Simulation summary

Crystal  Space group  System  Method  Isotropic surface stress f (tensile positive) [N/m]
C15b MgNi₄Y(100) surface  -  half a plane of Mg termination above 2 Ni  r2SCAN  1.3
CaSi₂Zn₂(101) surface  I4/mmm  half a plane of Ca termination above Zn  r2SCAN  1.0